First-principles data

Q: What does r2SCAN give for tetragonal lithium triborate (No. 122)?
A: The net magnetization is 0.00 μB/atom.